DFT results

Task: estimate the hybrid DFT (HSE06) result for a gold atom occupying an yttrium lattice site (AuY) in cubic Y2O3 (Wyckoff 24d, CN = 6 (O), d_avg = 2.28 Å).
Answer: closest gold–oxygen distance, charge state -4 2.46 Å and off-centre displacement of the Au atom at charge -4 1.35 Å